According to rev-vdW-DF2, BOC(CH3)(CHC(CH3)(O))(a) fragmentation to acac(a) + B(a) on (211)-oriented rhodium (acac: acetylacetonate) (remark: this method missed its lab check) has a barrier height from the adsorbed reactant to the transition state of 1.21 eV.